DFT results

SnNiTeO<sub>6</sub> (space group #163) / HSE / sizes of the largest moments within atomic spheres (Ni) 1.71 μB
KZnP3O9 (space group R3) / r²SCAN / distance to the next valence band 0.00 eV
Ga<sub>7</sub>Pd<sub>3</sub> (space group #229) / r²SCAN / bulk modulus 108 GPa
V<sub>2</sub>ThCaO<sub>8</sub> (space group #119) / r²SCAN shifted to the HSE06 gap / refractive index at 589 nm (across c) 2.01 / refractive index at 589 nm (along c) 2.19
InZn<sub>2</sub>Mg<sub>3</sub> (space group #65) / r²SCAN / field gradient Vzz (In) -2.26 ×10²¹ V/m² / field gradient's asymmetry (In) 0.38 / quadrupole coupling size (In) 42.2 MHz / highest NQR line (In) 6.94 MHz
GaFe<sub>2</sub>Y (space group #51) / r²SCAN / elastic constant (C11) 167 GPa / elastic constant (C12) 57.5 GPa / elastic constant (C13) 40.0 GPa / elastic constant (C22) 178 GPa / elastic constant (C23) 54.6 GPa / elastic constant (C33) 156 GPa
IrCa<sub>2</sub>O<sub>4</sub> (space group #61) / r²SCAN shifted to the HSE06 gap / refractive index at long wavelengths 3.31 / electronic permittivity 11.0 / birefringence at long wavelengths 1.500 / birefringence at 589 nm 0.926 / onset of direct absorption at 1 per μm 1.45 eV / computed onset above band gap 0.04 eV
SnPd<sub>6</sub>Sr<sub>2</sub>B (space group #166) / r²SCAN / resistivity times mean free path along worst axis 23.9 ×10⁻¹⁶ Ω m²